With r2SCAN with a full core hole, we obtain for an O atom (of a hydroxyl; neighbours Ga at 1.89 Å (which has 4 O), Zn at 2.03 Å (4 O); H at 0.984 Å; 0.98 Å from the defect) at interstitial H (charge +1; as a hydroxyl; nearest metals Ga at 2.3 Å, Ga at 2.4 Å, Zn at 2.6 Å, Zn at 2.6 Å and Ga at 2.9 Å) in non-crystalline InGaZnO$_4$ (1 eV broadening, energy scale calibrated to ZnO's measured peak) (remark: such values missed their lab check; a learned potential made the glass) an onset of the O K-edge absorption (where the cross-section reaches 0.25 Mb) of 533.76 eV, a centroid of the O K-edge absorption (over 528 to 548 eV) of 539.48 eV, a peak energy of the O K-edge absorption (1st of 2 peaks) of 536.8 eV and a peak energy of the O K-edge absorption (2nd of 2 peaks) of 538.5 eV.